Simulation summary

formula; symmetry; system; functional; remark; result
AlHBr2(a) → AlBr2(a) + H(a) on Al3Sc(111)-Al/Sc; -; -; rev-vdW-DF2; this method missed its lab check; "activation barrier relative to the adsorbed reactant 0.17 eV; TS energy vs. gas-phase reactant -1.75 eV"
atomic oxygen on clean a-Al2O3; -; coverage 0.90 per nm²; r2SCAN+rVV10; one small patch, and a learned potential made the glass; "net atoms-in-molecules (Bader) charge on the adsorbate -0.74 e; E_vac(after adsorption) − E_vac(before adsorption) 0.33 eV; adsorbate spin magnetic moment from Hirshfeld partitioning (absolute value) 0.00 μB"
monoclinic (P21/c) Hf0.5Zr0.5O2 with Ce on 6.25% of the cation sites; -; clamped to the polar phase's (111) plane at 0% biaxial strain, in its own lowest orientation, one quasi-random Hf15Zr15Ce2O64 cell; DFT-PBEsol; "not checked against measurements; the monoclinic phase is strongly distorted"; "mean static relative permittivity at constant strain 32.6; out-of-plane static dielectric constant at constant strain, long axis about 55° and twofold axis about 55° off the film normal, the normal lying in its acute angle 27.1; average high-frequency dielectric constant ε_∞ 5.28; lowest principal low-frequency permittivity at constant strain, electronic plus ionic 18.6; second-largest principal static permittivity at constant strain 26.7; largest principal static ε_r at constant strain 52.6"
an isolated pair of neutral Ne and Rb atoms; -; lowest electronic state found, head-on collision, by centre-of-mass energy; scalar-relativistic LDA; not checked against measurements; "minimum approach distance at an energy of 1 eV 2.071 angstrom; minimum approach distance at an energy of 3 eV 1.818 angstrom; minimum approach distance at an energy of 10 eV 1.517 angstrom; minimum approach distance at an energy of 30 eV 1.214 angstrom; minimum approach distance at an energy of 100 eV 0.901 angstrom; minimum approach distance at an energy of 300 eV 0.679 angstrom"
O-covered Ir(111) (0.25 ML, fcc sites, 2×2); -; O atom (bonded to N) of intact adsorbed N2O, coverage 0.98 per nm²; r2SCAN ΔSCF on r2SCAN+rVV10 geometries; "not checked against measurements; at best metastable, as a reacted form is lower"; "O 1s XPS chemical shift referenced to O bonded to N in the free N2O molecule after addition of the adsorbate-free surface's work function -2.69 eV; initial-state O 1s chemical shift referenced to N-bonded O in the free N2O molecule, after adding the surface's pre-adsorption work function 0.99 eV; final-state effect on the O 1s core-electron binding energy shift from O bonded to N in gaseous N2O, with energy scales aligned by adding the adsorbate-free surface's work function -3.68 eV"
V-for-W substitution in 2% biaxially tensile-strained freestanding monolayer 2H-WSe2; -; -; DFT-HSE06; -; "q at E_F = E_VBM + E_g/2 -1 e; most positive stable charge state 0.00 e; lowest stable charge state -1 e"
AuTlSb; Pna21; r2SCAN structure, axes c < a < b; HSE06 + Boltzmann transport with a constant mean free path; "the same calculation in r2SCAN missed its lab check; without dispersion, so weakly bound layers or chains may lie too far apart; so anisotropic that a polycrystal's value can lie far from the mean"; "apparent carrier density 1/(e·abs(⟨R_H⟩)) at 295 K 0.324 ×10²² cm⁻³; Hall mobility at 295 K normalized to a 1 nm mean free path 2.85 cm²/(V s)"
WSi2; I4/mmm, #139; C11b structure, in shear on (011) along [100], other stresses relaxed; DFT-r2SCAN; past the first instability in r2SCAN; min. phonon freq. (17.5% shear strain, small-supercell q-points, excl. Γ acoustic modes, imaginary if < 0) -1.66 THz
amorphous InGaZnO4 cooled from the melt at 270 K/ps; -; "In atom (neighbours O at 2.07, 2.15, 2.15, 2.20, 2.23 and 2.31 Å; nearest metal Ga at 2.99 Å; 4.33 Å from the defect) at interstitial H (charge 0; as H on metal; nearest metals Zn at 1.7 Å, Zn at 1.9 Å, In at 2.7 Å, Ga at 2.9 Å and Ga at 3.1 Å)"; DFT-r2SCAN; "a learned potential made the glass; the structure isn't a minimum in HSE06; this form is never the stable one in HSE06"; "integrated s spin density within the atom's PAW sphere -0.001 electrons; spin-up minus spin-down p occupancy of the atom's PAW sphere 0.000 electrons; local d spin magnetization in the PAW sphere 0.001 electrons"
sixth transition state in the aqueous oxidation of the In-P bond of In(OH)2(H2O)-PH2 (a cluster model of InP) by H2O2; -; "3 further explicit waters, etchant at 1 mol/L, multistep oxidation; at this point: In-P breaks"; ωB97M-V/SMD//B3LYP-D4; -; "Wiberg bond index of the In–P bond to the leaving group 0.09; IAO charge on the central In atom 1.60 e; leaving P atom charge (IAO) 0.57 e"
V_O near an interface of Hf0.5Zr0.5O2/SiO2/Si(001); -; 2.3 Å into the amorphous SiO2 from interface 3, the second interface of SiO2 with Hf0.5Zr0.5O2, at a site bonded to 2 Si; HISS; "one site in one model; includes a wider rearrangement of the stack; not converged with the cell's size; the same calculation in HSE06 missed its lab check"; (+2/0) charge transition level above the Si VBM 0.20 eV
monoclinic HfO2; P21/c; interstitial H next to interstitial H, in its lowest form at each charge; DFT-HSE06; "the pair may not be bound; not checked against measurements"; "ΔE_f (q = +2, E_F = E_VBM) at a hydrostatic volume change ΔV/V_0 = -1.5% 12 meV; ΔE_f (q = +2, E_F = E_VBM) at a hydrostatic volume change ΔV/V_0 = +1.5% -59 meV; formation energy at -2% (001) biaxial strain relative to the unstrained crystal, charge state +2, Fermi level at the valence band maximum 92 meV; formation energy at +2% (001) biaxial strain relative to the unstrained crystal, charge state +2, Fermi level at the valence band maximum -161 meV; ΔE_f (q = +2, E_F = E_VBM) at -1% strain under uniaxial stress along [100] -47 meV; ΔE_f (q = +2, E_F = E_VBM) at +1% strain under uniaxial stress along [100] 34 meV"
clean C54-TiSi2(001); -; "Cl atom (bonded to Si, and to Ti of the surface; Cl-Si 2.17 Å, Cl-surface Ti 2.64 Å) of intact adsorbed Si2Cl6, coverage 0.64 per nm²"; r2SCAN on r2SCAN+rVV10 geometries; "the thin slab distorts; the surface is metastable, as it has a lower form; partly dissociated, with a bond stretched by over 18%; at best metastable, as a reacted form is lower; a bond of the surface opens"; "net Bader charge of the chlorine atom in the ground state -0.76 e; Bader atomic charge q(Cl) in the core-hole final state, hole charge counted -0.14 e; ΔN_Bader of the adsorbate (core-hole state minus ground state, overestimates charge transfer) 0.63"
ordered Hf0.5Zr0.5O2; Pc, #7; N_O-Si_Hf, an ordered alloy, in its lowest form at each charge; DD-r2SCAN; "the supercell may bias an open shell's anisotropy; not checked against measurements"; "sensitivity of the defect formation energy to biaxial tensile strain in the (001) plane, charge state +2, electron chemical potential at the VBM -75 meV/%; first derivative of the defect formation energy with respect to tensile strain, [100] uniaxial stress, q = +2, Fermi level pinned at the top of the valence band -108 meV/%"
bare anatase TiO2(101) surface; -; reaction Ti* + Hhfac(g) → Ti(hfac)* + H* (on O) at a top Ti atom (originally bonded to 5 O), 1.55 nm² cell; r2SCAN+rVV10; not checked against measurements; reaction energy of ligand uptake -1.53 eV
amorphous SiO2 with a surface OH density of 4.1 nm⁻²; -; Zr atom (bonded to 4 N, and to 2 O of the surface) of intact adsorbed Zr(NMe2)4, coverage 0.69 per nm²; PBEsol ΔSCF on r2SCAN+rVV10 geometries; "its lab check passed, but had no case like this; one small patch, and a learned potential made the glass; the surface is metastable, as it has a lower form; its calibration, in a metal, may not carry over; at best metastable, as a reacted form is lower; less sure for a transition metal in a compound"; Zr 3d5/2 core-level binding energy (CLBE, from the surface's pre-adsorption vacuum level, aligned to one measured peak) 185.41 eV
amorphous SiO2 between TiN(001) electrodes with 1.7 more O per nm²; -; mean line of the regular N atoms inside the electrode in a stack; PBEsol on r2SCAN geometries; one small model of the interface; atom-to-atom standard deviation σ of the N 1s chemical shift (initial state) 0.04 eV
AlN(0001) with 3/4 ML NH2 and 1/4 ML NH3 on the top-layer Al atoms; -; reaction N-H* + MoO2(acac)2 → N-MoO2(acac)* + Hacac (MoO2(acac)2 = bis(acetylacetonato)dioxomolybdenum), 1.00 nm² cell; r2SCAN+rVV10; "not checked against measurements; the polar slab has an unscreened field"; annealed-surface reaction energy, separated reactants to separated products -0.03 eV
amorphous In-Zn oxide (In:Zn = 1:1); -; "O atom (neighbours Zn at 1.93 Å (which has 5 O), Zn at 1.94 Å (4 O), In at 2.17 Å (5 O), In at 2.30 Å (4 O); 3.43 Å from the defect) at an O vacancy (charge +1; the missing O was bonded to 2 In and 1 Zn; nearest metals In at 2.0 Å, Zn at 2.1 Å, In at 2.3 Å, In at 3.1 Å and Zn at 3.8 Å)"; LAK on r2SCAN geometries; "a learned potential made the glass; it may ionize in a larger cell; this form is never the stable one in HSE06"; "integrated s spin density within the atom's PAW sphere 0.006 electrons; spin-up minus spin-down p occupancy of the atom's PAW sphere 0.046 electrons"
Ge(100)-(2×1), with one OH and one H on each dimer, and every OH on the same side of the row; -; "band of the rock of CH3 bonded to C (mixed with the rock of CH3 bonded to N; the highest in wavenumber of 3 such; 4 modes per cell) at the reacting site after the step O-H* + Hf(NEtMe)4 → O-Hf(NEtMe)3* + HNEtMe, 1.3 nm² cell"; r2SCAN+rVV10; the product may have lower forms; "harmonic wavenumber of the lowest mode in the band 1073 cm-1; ω_harm (highest mode of the band) 1095 cm-1"
intermediate in the aqueous cleavage of the Si-Si bond of SiH(OH)-Si on an edge of a ten-atom cage cut from silicon and capped with H, as on a (100) face (a cluster model of silicon) by water; -; "3 further explicit waters, in pure water, direct path with no adduct; at this point: with the bond broken and a new group on the center"; ωB97M-V/SMD//B3LYP-D4; -; "IAO charge on the central Si atom 1.22 e; leaving Si atom charge (IAO) -0.39 e"
BCl⁺ + OH + 2e⁻ channel in electron ionization of gas-phase BCl(OH); -; -; B2GP-PLYP-D3(BJ)//ωB97X-D3(BJ); not checked against measurements; minimum energy thermochemically required for the reaction at 0 K 14.44 eV
Al(111)/w-Al0.67Sc0.33N(0001)/Al(111) capacitor in short circuit; -; 8 cation planes thick, ordered alloy with zigzag chains of the rarer cation, fcc Al strained to fit the film, abrupt single-domain model, with 1/3 H added for each outermost cation at its top interface, polarized toward the top interface; HSE06 band edges on the r2SCAN+rVV10 line-up; "this method missed its lab check; an electrode reconstructed"; "n-type Schottky barrier with polarisation pointing away from the interface 1.18 eV; conduction-band offset from the electrode Fermi level (P toward the interface) 1.25 eV; p-type Schottky barrier with polarisation pointing away from the interface 3.01 eV; hole SBH at the interface on the head side of the polarization vector 2.94 eV"
water attack on cluster-modeled SiO2 (Si(OH)3-OSi(OH)3) with Si-O bond rupture in aqueous solution; -; no further explicit waters, etchant at 1 mol/L, associative path; LC-ωPBE-D3(BJ)/SMD//B3LYP-D4; "this method missed its lab check; the change with temperature is unreliable"; "lg(k/s⁻¹) per bond from Eyring theory in pure H2O at 80 °C -8.5; lg(k/s⁻¹) per bond from Eyring theory in pure H2O at 160 °C -5.6"